## Pb₂Zr₃O₈ [C2/m], +1.5% biaxial strain in (010), no Poisson relaxation
r2SCAN results
energy relative to the unstrained cell: 2.982 meV/atom
mean in-plane stress, positive in tension: 2.217 GPa

## Ni₅AgCu₄Sn₂ [Cm]
PBEsol results
volume: 13 Å³/atom

## MnFeCo₂Ni [Fmm2], (001) biaxial strain, ε = -1.2%
SevenNet-0 (machine-learned potential) results
remark: doubtful: it relaxed to a cell whose proportions differ from the given one's by over 8%
energy relative to the unstrained cell: 6.551 meV/atom
mean in-plane stress, positive in tension: -8.552 GPa

## Fe5CoRh2 [P4/mmm]
MACE-MPA-0 (machine-learned potential) results
shear modulus (Hill average): 85.89 GPa
Young's modulus (Hill average): 226.0 GPa
highest zone-centre vibration of the computed cell: 277.3 cm⁻¹
energy relative to the I4/mmm order: -5.853 meV/atom
Poisson's ratio (Hill average): 0.316
longitudinal speed of sound in a polycrystal: 6.001 km/s

## HfZrCN [P4mm]
PBEsol results
remark: doubtful: two programs disagree under PBEsol
reflectance at 589 nm: 28.97 %
extinction coefficient at 589 nm: 1.511

## hexagonal zinc metatitanate, (0001) biaxial strain, ε = +1%
MACE-MPA-0 (machine-learned potential) results
energy relative to the unstrained cell: 2.480 meV/atom
mean in-plane stress, positive in tension: 3.670 GPa

## Zn₃P₂O₈ [P1̄], uniaxially strained by -0.75% along [010]
HSE06 results
calculated band gap: 5.3 eV

## TiTaNiAl₅ [P2]
PET-OMat-S (machine-learned potential) results
formation energy: -0.3 eV/atom